First-principles data

With DFT (r2SCAN), we obtain for a freestanding [100]-oriented nanowire, 0.46 nm in diameter, of tungsten disilicide (I4/mmm, No. 139) (4 atoms per unit cell, composition W2Si2, T = 300 K, transport along the wire axis) (remark: not checked against measurements; the relaxation wasn't fully converged; magnetic here, unlike the bulk, perhaps spuriously; functionals differ widely on its moments) a ballistic quantum conductance at ΔEF = -0.2 eV of 2.51 G₀, a ballistic quantum conductance at ΔEF = -0.1 eV of 2.02 G₀, a ballistic quantum conductance at ΔEF = +0.1 eV of 2.17 G₀ and a ballistic quantum conductance at ΔEF = +0.2 eV of 2.38 G₀. Calculations on a free-standing 0.45 nm diameter [110] nanowire of Nb (Im-3m) (4 atoms per repeat, 300 K, current along the wire) with PBEsol on rescaled r2SCAN geometries (remark: not checked against measurements; the k-mesh may miscount a channel; run without spin, though it may be magnetic) yield a ballistic conductance Gb of 5.78 G₀, an area-normalized ballistic conductance of 2.93 ×10¹⁵ S/m², a ballistic conductance per unit area normalised by its bulk value of 1.53 and a conductivity normalised by its bulk value at the same constant τ of 1.31. Calculations on a free-standing 0.46 nm diameter [111] nanowire of Al3Sc (Pm-3m) (7 atoms per repeat, as Al5Sc2, 300 K, current along the wire) with RPBE on rescaled r2SCAN geometries (remark: not checked against measurements; partly reconstructed from the ideal cut; its moments gain little, and may vanish with more k-points) yield a ballistic conductance Gb of 1.39 G₀, an area-normalized ballistic conductance of 0.623 ×10¹⁵ S/m², a ballistic conductance per unit area normalised by its bulk value of 1.16 and a conductivity normalised by its bulk value at the same constant τ of 0.528. Calculations on a freestanding [2-1-10]-oriented nanowire, 0.46 nm in diameter, of vanadium disilicide (P6_222, No. 180) (6 atoms per unit cell, composition V2Si4, T = 300 K, transport along the wire axis) with RPBE on rescaled r2SCAN geometries (remark: not checked against measurements; its moments gain little, and may vanish with more k-points) yield a ballistic quantum conductance at ΔEF = -0.2 eV of 0.919 G₀, a ballistic quantum conductance at ΔEF = -0.1 eV of 0.192 G₀, a ballistic quantum conductance at ΔEF = +0.1 eV of 0.192 G₀ and a ballistic quantum conductance at ΔEF = +0.2 eV of 1.13 G₀. Calculations on a freestanding [110]-oriented nanowire, 0.79 nm in diameter, of molybdenum (Im-3m, No. 229) (temperature 300 K, axial current flow, 14 atoms in the 1D unit cell) with DFT (r2SCAN) (remark: not checked against measurements; magnetic here, unlike the bulk, perhaps spuriously) yield a ballistic conductance Gb of 5.84 G₀, an area-normalized ballistic conductance of 0.919 ×10¹⁵ S/m², a ballistic conductance per unit area normalised by its bulk value of 0.798, a conductivity normalised by its bulk value at the same constant τ of 0.390 and a majority-spin ballistic conductance fraction G_maj/(G_maj + G_min) of 33 %. With DFT (r2SCAN), we obtain for a free-standing 0.95 nm diameter [010] nanowire of TiSi2 (Fddd) (with a the shortest axis and c the longest, 42 atoms per repeat, as Ti14Si28, 300 K, current along the wire) (remark: not checked against measurements; partly reconstructed from the ideal cut) a ballistic quantum conductance at ΔEF = -0.2 eV of 2.80 G₀, a ballistic quantum conductance at ΔEF = -0.1 eV of 2.65 G₀, a ballistic quantum conductance at ΔEF = +0.1 eV of 3.08 G₀ and a ballistic quantum conductance at ΔEF = +0.2 eV of 3.15 G₀. Calculations on a freestanding [010]-oriented nanowire, 0.45 nm in diameter, of Ru2Si (Pnma, No. 62) (5 atoms per unit cell, composition Ru3Si2, T = 300 K, transport along the wire axis) with RPBE on rescaled r2SCAN geometries (remark: not checked against measurements) yield a ballistic conductance Gb of 1.81 G₀, an area-normalized ballistic conductance of 0.845 ×10¹⁵ S/m², a ballistic conductance per unit area normalised by its bulk value of 1.14, a conductivity normalised by its bulk value at the same constant τ of 1.89 and a majority-spin ballistic conductance fraction G_maj/(G_maj + G_min) of 44 %. With PBEsol on rescaled r2SCAN geometries, we obtain for a freestanding [110]-oriented nanowire, 1.33 nm in diameter, of gold (Fm-3m, No. 225) (temperature 300 K, axial current flow, 23 atoms in the 1D unit cell) (remark: not checked against measurements) a ballistic quantum conductance at ΔEF = -0.2 eV of 16.9 G₀, a ballistic quantum conductance at ΔEF = -0.1 eV of 16.8 G₀, a ballistic quantum conductance at ΔEF = +0.1 eV of 14.6 G₀ and a ballistic quantum conductance at ΔEF = +0.2 eV of 14.9 G₀. With RPBE on rescaled r2SCAN geometries, we obtain for a freestanding [2-1-10]-oriented nanowire, 0.63 nm in diameter, of osmium (P6_3/mmc, No. 194) (temperature 300 K, axial current flow, 6 atoms in the 1D unit cell) (remark: not checked against measurements) a ballistic quantum conductance at ΔEF = -0.2 eV of 6.52 G₀, a ballistic quantum conductance at ΔEF = -0.1 eV of 5.97 G₀, a ballistic quantum conductance at ΔEF = +0.1 eV of 5.55 G₀ and a ballistic quantum conductance at ΔEF = +0.2 eV of 5.13 G₀. With RPBE on rescaled r2SCAN geometries, we obtain for a freestanding [111]-oriented nanowire, 0.64 nm in diameter, of rhodium silicide (P2_13, No. 198) (20 atoms per unit cell, composition Rh10Si10, T = 300 K, transport along the wire axis) (remark: not checked against measurements; gapped, so only thermal carriers conduct and the value is very unsure) a ballistic conductance Gb of 0.333 G₀, an area-normalized ballistic conductance of 0.0796 ×10¹⁵ S/m², a ballistic conductance per unit area normalised by its bulk value of 0.758 and a conductivity normalised by its bulk value at the same constant τ of 0.389. With DFT (r2SCAN), we obtain for a freestanding [110]-oriented nanowire, 1.32 nm in diameter, of cobalt disilicide (Fm-3m, No. 225) (41 atoms per unit cell, composition Co14Si27, T = 300 K, transport along the wire axis) (remark: not checked against measurements; magnetic here, unlike the bulk, perhaps spuriously; functionals differ widely on its moments; its moments gain little, and may vanish with more k-points; another spin state competes) a ballistic conductance Gb of 10.0 G₀, an area-normalized ballistic conductance of 0.568 ×10¹⁵ S/m², a ballistic conductance per unit area normalised by its bulk value of 0.711, a conductivity normalised by its bulk value at the same constant τ of 0.389 and a fraction of the ballistic conductance carried by the more conductive spin channel of 52 %. Calculations on a free-standing 0.96 nm diameter [111] nanowire of RuAl (Pm-3m) (28 atoms per repeat, as Al14Ru14, 300 K, current along the wire) with RPBE on rescaled r2SCAN geometries (remark: not checked against measurements; functionals differ widely on its moments) yield a ballistic quantum conductance at ΔEF = -0.2 eV of 5.70 G₀, a ballistic quantum conductance at ΔEF = -0.1 eV of 5.94 G₀, a ballistic quantum conductance at ΔEF = +0.1 eV of 5.21 G₀ and a ballistic quantum conductance at ΔEF = +0.2 eV of 4.27 G₀. Calculations on a free-standing 1.14 nm diameter [2-1-10] nanowire of TaN (P-6m2) (28 atoms per repeat, as Ta14N14, 300 K, current along the wire) with PBEsol on rescaled r2SCAN geometries (remark: not checked against measurements) yield a ballistic quantum conductance at ΔEF = -0.2 eV of 7.24 G₀, a ballistic quantum conductance at ΔEF = -0.1 eV of 6.70 G₀, a ballistic quantum conductance at ΔEF = +0.1 eV of 6.15 G₀ and a ballistic quantum conductance at ΔEF = +0.2 eV of 6.83 G₀. With PBEsol on rescaled r2SCAN geometries, we obtain for a freestanding [001]-oriented nanowire, 0.63 nm in diameter, of molybdenum disilicide (I4/mmm, No. 139) (18 atoms per unit cell, composition Mo6Si12, T = 300 K, transport along the wire axis) (remark: not checked against measurements) a ballistic conductance Gb of 4.56 G₀, an area-normalized ballistic conductance of 1.15 ×10¹⁵ S/m², a ballistic conductance per unit area normalised by its bulk value of 8.20 and a conductivity normalised by its bulk value at the same constant τ of 5.73. With PBEsol on rescaled r2SCAN geometries, we obtain for a freestanding [111]-oriented nanowire, 0.6 nm in diameter, of AlMo3 (Pm-3n, No. 223) (16 atoms per unit cell, composition Al4Mo12, T = 300 K, transport along the wire axis) (remark: not checked against measurements; functionals differ widely on its moments; its moments gain little, and may vanish with more k-points) a ballistic conductance Gb of 0.869 G₀, an area-normalized ballistic conductance of 0.241 ×10¹⁵ S/m², a ballistic conductance per unit area normalised by its bulk value of 0.485, a conductivity normalised by its bulk value at the same constant τ of 0.123 and a majority-spin ballistic conductance fraction G_maj/(G_maj + G_min) of 54 %. Calculations on a free-standing 0.93 nm diameter [10-10] nanowire of Co (P63/mmc) (28 atoms per repeat, 300 K, current along the wire) with RPBE on rescaled PBEsol geometries (remark: not checked against measurements) yield a ballistic quantum conductance at ΔEF = -0.2 eV of 6.45 G₀, a ballistic quantum conductance at ΔEF = -0.1 eV of 7.43 G₀, a ballistic quantum conductance at ΔEF = +0.1 eV of 7.75 G₀ and a ballistic quantum conductance at ΔEF = +0.2 eV of 7.89 G₀. Calculations on a free-standing 0.48 nm diameter [111] nanowire of Cu (Fm-3m) (10 atoms per repeat, 300 K, current along the wire) with RPBE on rescaled r2SCAN geometries (remark: not checked against measurements; partly reconstructed from the ideal cut) yield a ballistic quantum conductance at ΔEF = -0.2 eV of 3.00 G₀, a ballistic quantum conductance at ΔEF = -0.1 eV of 3.00 G₀, a ballistic quantum conductance at ΔEF = +0.1 eV of 3.00 G₀ and a ballistic quantum conductance at ΔEF = +0.2 eV of 2.95 G₀. With PBEsol + non-self-consistent spin-orbit coupling on rescaled r2SCAN geometries, we obtain for a freestanding [110]-oriented nanowire, 0.49 nm in diameter, of AlIr (Pm-3m, No. 221) (6 atoms per unit cell, composition Al3Ir3, T = 300 K, transport along the wire axis) (remark: not checked against measurements; functionals differ widely on its moments; its moments gain little, and may vanish with more k-points; very sensitive to the Fermi level) a ballistic quantum conductance at ΔEF = -0.2 eV of 2.22 G₀, a ballistic quantum conductance at ΔEF = -0.1 eV of 2.13 G₀, a ballistic quantum conductance at ΔEF = +0.1 eV of 2.49 G₀ and a ballistic quantum conductance at ΔEF = +0.2 eV of 2.44 G₀. With PBEsol + non-self-consistent spin-orbit coupling on rescaled r2SCAN geometries, we obtain for a freestanding [110]-oriented nanowire, 1.09 nm in diameter, of tantalum (Im-3m, No. 229) (temperature 300 K, axial current flow, 24 atoms in the 1D unit cell) (remark: not checked against measurements; functionals differ widely on its moments) a ballistic conductance Gb of 10.0 G₀, an area-normalized ballistic conductance of 0.850 ×10¹⁵ S/m², a ballistic conductance per unit area normalised by its bulk value of 0.471 and a conductivity normalised by its bulk value at the same constant τ of 0.231. Calculations on a freestanding [100]-oriented nanowire, 0.8 nm in diameter, of tantalum arsenide (I4_1md, No. 109) (10 atoms per unit cell, composition Ta5As5, T = 300 K, transport along the wire axis) with DFT (r2SCAN) (remark: not checked against measurements) yield a ballistic quantum conductance at ΔEF = -0.2 eV of 2.10 G₀, a ballistic quantum conductance at ΔEF = -0.1 eV of 2.00 G₀, a ballistic quantum conductance at ΔEF = +0.1 eV of 3.02 G₀ and a ballistic quantum conductance at ΔEF = +0.2 eV of 3.95 G₀. With DFT (r2SCAN), we obtain for a freestanding [110]-oriented nanowire, 0.81 nm in diameter, of nickel disilicide (Fm-3m, No. 225) (15 atoms per unit cell, composition Ni5Si10, T = 300 K, transport along the wire axis) (remark: not checked against measurements; magnetic here, unlike the bulk, perhaps spuriously; another spin state competes) a ballistic conductance Gb of 3.84 G₀, an area-normalized ballistic conductance of 0.580 ×10¹⁵ S/m², a ballistic conductance per unit area normalised by its bulk value of 1.05, a conductivity normalised by its bulk value at the same constant τ of 0.958 and a majority-spin ballistic conductance fraction G_maj/(G_maj + G_min) of 56 %. With PBEsol on rescaled r2SCAN geometries, we obtain for a freestanding [111]-oriented nanowire, 1.58 nm in diameter, of aluminum (Fm-3m, No. 225) (temperature 300 K, axial current flow, 85 atoms in the 1D unit cell) (remark: not checked against measurements) a ballistic conductance Gb of 21.0 G₀, an area-normalized ballistic conductance of 0.821 ×10¹⁵ S/m², a ballistic conductance per unit area normalised by its bulk value of 0.556 and a conductivity normalised by its bulk value at the same constant τ of 0.321. Calculations on a freestanding [010]-oriented nanowire, 0.45 nm in diameter, of titanium monosilicide (Pnma, No. 62) (4 atoms per unit cell, composition Ti2Si2, T = 300 K, transport along the wire axis) with RPBE on rescaled r2SCAN geometries (remark: not checked against measurements; a lower magnetic state may have been missed) yield a ballistic quantum conductance at ΔEF = -0.2 eV of 2.24 G₀, a ballistic quantum conductance at ΔEF = -0.1 eV of 1.82 G₀, a ballistic quantum conductance at ΔEF = +0.1 eV of 1.90 G₀ and a ballistic quantum conductance at ΔEF = +0.2 eV of 2.00 G₀. Calculations on a freestanding [100]-oriented nanowire, 1.16 nm in diameter, of rhodium aluminide (Pm-3m, No. 221) (24 atoms per unit cell, composition Al12Rh12, T = 300 K, transport along the wire axis) with RPBE on rescaled r2SCAN geometries (remark: not checked against measurements) yield a ballistic conductance Gb of 10.7 G₀, an area-normalized ballistic conductance of 0.757 ×10¹⁵ S/m², a ballistic conductance per unit area normalised by its bulk value of 1.58 and a conductivity normalised by its bulk value at the same constant τ of 1.18. With RPBE on rescaled r2SCAN geometries, we obtain for a freestanding [100]-oriented nanowire, 1 nm in diameter, of iridium (Fm-3m, No. 225) (temperature 300 K, axial current flow, 21 atoms in the 1D unit cell) (remark: not checked against measurements) a ballistic quantum conductance at ΔEF = -0.2 eV of 11.7 G₀, a ballistic quantum conductance at ΔEF = -0.1 eV of 12.4 G₀, a ballistic quantum conductance at ΔEF = +0.1 eV of 6.70 G₀ and a ballistic quantum conductance at ΔEF = +0.2 eV of 7.08 G₀. With DFT (r2SCAN), we obtain for a freestanding [110]-oriented nanowire, 0.63 nm in diameter, of rhodium (Fm-3m, No. 225) (temperature 300 K, axial current flow, 6 atoms in the 1D unit cell) (remark: not checked against measurements; magnetic here, unlike the bulk, perhaps spuriously; functionals differ widely on its moments; a lower magnetic state may have been missed) a ballistic quantum conductance at ΔEF = -0.2 eV of 7.04 G₀, a ballistic quantum conductance at ΔEF = -0.1 eV of 5.96 G₀, a ballistic quantum conductance at ΔEF = +0.1 eV of 5.44 G₀ and a ballistic quantum conductance at ΔEF = +0.2 eV of 5.12 G₀. Calculations on a freestanding [110]-oriented nanowire, 1.29 nm in diameter, of niobium arsenide (I4_1md, No. 109) (36 atoms per unit cell, composition Nb18As18, T = 300 K, transport along the wire axis) with PBEsol + non-self-consistent spin-orbit coupling on rescaled r2SCAN geometries (remark: not checked against measurements; partly reconstructed from the ideal cut; the k-mesh may miscount a channel) yield a ballistic conductance Gb of 4.90 G₀, an area-normalized ballistic conductance of 0.297 ×10¹⁵ S/m², a ballistic conductance per unit area normalised by its bulk value of 5.68 and a conductivity normalised by its bulk value at the same constant τ of 3.20. Calculations on a freestanding [110]-oriented nanowire, 1.72 nm in diameter, of platinum (Fm-3m, No. 225) (temperature 300 K, axial current flow, 43 atoms in the 1D unit cell) with DFT-PBEsol (remark: not checked against measurements; the k-mesh may miscount a channel) yield a ballistic conductance Gb of 42.0 G₀, an area-normalized ballistic conductance of 1.39 ×10¹⁵ S/m², a ballistic conductance per unit area normalised by its bulk value of 0.652 and a conductivity normalised by its bulk value at the same constant τ of 0.449. Calculations on a freestanding [010]-oriented nanowire, 0.46 nm in diameter, of platinum silicide (Pnma, No. 62) (4 atoms per unit cell, composition Pt2Si2, T = 300 K, transport along the wire axis) with PBEsol on rescaled r2SCAN geometries (remark: not checked against measurements; the relaxation wasn't fully converged; functionals differ widely on its moments; its moments gain little, and may vanish with more k-points; another spin state competes) yield a ballistic conductance Gb of 4.51 G₀, an area-normalized ballistic conductance of 2.11 ×10¹⁵ S/m², a ballistic conductance per unit area normalised by its bulk value of 4.86 and a conductivity normalised by its bulk value at the same constant τ of 3.36. Calculations on a freestanding [111]-oriented nanowire, 0.86 nm in diameter, of tungsten (Im-3m, No. 229) (temperature 300 K, axial current flow, 10 atoms in the 1D unit cell) with PBEsol + non-self-consistent spin-orbit coupling on rescaled r2SCAN geometries (remark: not checked against measurements) yield a ballistic conductance Gb of 10.6 G₀, an area-normalized ballistic conductance of 1.43 ×10¹⁵ S/m², a ballistic conductance per unit area normalised by its bulk value of 1.65 and a conductivity normalised by its bulk value at the same constant τ of 0.921. Calculations on a freestanding [100]-oriented nanowire, 0.79 nm in diameter, of nickel monoaluminide (Pm-3m, No. 221) (12 atoms per unit cell, composition Al6Ni6, T = 300 K, transport along the wire axis) with RPBE on rescaled r2SCAN geometries (remark: not checked against measurements; functionals differ widely on its moments; its moments gain little, and may vanish with more k-points) yield a ballistic quantum conductance at ΔEF = -0.2 eV of 4.97 G₀, a ballistic quantum conductance at ΔEF = -0.1 eV of 5.98 G₀, a ballistic quantum conductance at ΔEF = +0.1 eV of 7.71 G₀ and a ballistic quantum conductance at ΔEF = +0.2 eV of 7.51 G₀. With PBEsol + non-self-consistent spin-orbit coupling on rescaled r2SCAN geometries, we obtain for a freestanding [110]-oriented nanowire, 1.32 nm in diameter, of silver (Fm-3m, No. 225) (temperature 300 K, axial current flow, 23 atoms in the 1D unit cell) (remark: not checked against measurements) a ballistic quantum conductance at ΔEF = -0.2 eV of 16.8 G₀, a ballistic quantum conductance at ΔEF = -0.1 eV of 16.1 G₀, a ballistic quantum conductance at ΔEF = +0.1 eV of 16.1 G₀ and a ballistic quantum conductance at ΔEF = +0.2 eV of 16.0 G₀.